Computed values

KNa₂ThF₈ (I4̄m2) by DFT-r2SCAN -> Drude plasma energy ħΩ_p 1.02 eV, RMS Fermi velocity 1.01 ×10⁵ m/s, λ × ρ_0 52.2 ×10⁻¹⁶ Ω m², ω_p,min 0.18 eV, maximum plasma frequency 1.24 eV, resistivity scaling figure of merit ρλ for the best axis 35.6 ×10⁻¹⁶ Ω m²
Cs2CeO3 (Cmc21) by r2SCAN + spin-orbit coupling -> energy separation of the spin-split valence bands 14 meV, spin splitting of the conduction band 10 meV
C8H8Cd2N16 (P21/c) by r2SCAN+rVV10 -> electric field gradient V_zz at Cd 6.81 ×10²¹ V/m², asymmetry parameter of the electric field gradient at Cd 0.07
VIr (Cmmm) by DFT-r2SCAN -> N(E_F) 0.35 per eV per atom
C₃H₁₈N₃Na₃O₉S₃ (R3̄) by r2SCAN+rVV10 shifted to the HSE06 gap -> energy at which direct absorption first reaches 1 per micrometre 4.27 eV, calculated onset energy in excess of the band gap E_g 0.07 eV, energy at which direct absorption first reaches 10 per micrometre 4.66 eV, optical absorption coefficient for vertical transitions at a wavelength of 589 nm 0.00 per μm, maximum theoretical PV efficiency for a 0.5-micrometer-thick absorber (direct absorption only) 0.0 %
Co2Ni5Pt (Immm) by DFT-r2SCAN -> formation energy per atom 0.04 eV/atom
WRh₃ (Pmmn) by DFT-r2SCAN -> electric field gradient V_zz at W 6.24 ×10²¹ V/m², asymmetry parameter of the electric field gradient at W 0.23
TaMoC (C2/m) by DFT-r2SCAN -> elastic stiffness constant C44 135 GPa, elastic stiffness constant C55 135 GPa, elastic stiffness constant C66 178 GPa, elastic stiffness constant C15 27.2 GPa, elastic stiffness constant C25 3.3 GPa, elastic stiffness constant C35 -22.3 GPa